{"compound": "B2 LuZn", "space_group": "Pm-3m, #221", "method": "PBEsol+SOC", "remark": "without LO-TO splitting", "highest optical phonon frequency at Γ [1/cm]": 143}
{"compound": "OsTlOCl4", "space_group": "C2/m, #12", "system": "biaxially strained by +3% in the (100) plane, cell otherwise fixed", "method": "rVV10", "remark": "without LO-TO splitting", "highest optical phonon frequency at Γ [1/cm]": 548}
{"compound": "TaZr2TiN4", "space_group": "Pmm2, #25", "method": "DFT (PBEsol)", "remark": "without LO-TO splitting", "highest optical phonon frequency at Γ [1/cm]": 592}
{"compound": "Li2RaGeSe4", "space_group": "I-42m, #121", "system": "biaxially strained by +1.6% in the (001) plane, cell otherwise fixed", "method": "PET-MAD-S 1.6 (machine-learned potential)", "remark": "without LO-TO splitting", "highest optical phonon frequency at Γ [1/cm]": 262}